Calculations on SbInSe2 (Cm, no. 8) with r2SCAN yield an average volume per atom of 29.1 A^3/atom. With r2SCAN+D3(BJ), we obtain for OsHCl6 (C2/m, no. 12) (2 GPa) an average volume per atom of 20.5 A^3/atom.